Calculated properties

According to HSE06-D3(BJ)//r²SCAN+rVV10, a neutral Pb atom on Ge's site in H-terminated Ge(110) (1.36 nm² slab cell) (remark: r2SCAN+rVV10 missed its lab check) has an E_seg (layer 6 → top layer), negative if favorable of 0.18 eV, a ΔE_seg(L6→L2), negative for favourable segregation of -0.05 eV, a ΔE_seg from layer 6 to layer 3, negative when the atom prefers layer 3 of -0.01 eV and a segregation energy to the 4th atomic layer from the 6th (negative = energetically favored) of -0.01 eV.